First-principles data

Crystal  Symmetry  System  Functional  Result
Ga₆MoHf  P4/mmm  tantalum incorporated on the hafnium sublattice, 1 in 4  HSE06  density of states N(E) averaged over approximately EF ± 0.4 eV 0.267 states/eV per atom
Sr8Pt4Cu12PbAs15  I-4m2  -  rev-vdW-DF2  density of states N(E) averaged over approximately EF ± 0.4 eV 0.376 states/eV per atom
CuMnSeTe  Cm  neutral Se interstitial, 32-atom cell  HSE06  density of states N(E) averaged over approximately EF ± 0.4 eV 0.294 states/eV per atom; spin polarization near the Fermi level 2.28 %; total spin magnetic moment of the cell 0.178 Bohr magnetons; maximum local spin moment 4.403 Bohr magnetons
ScZn2  P63/mmc  Cd substituting for Zn (6-fold site), 1 in 24  AM05  density of states N(E) averaged over approximately EF ± 0.4 eV 0.879 states/eV per atom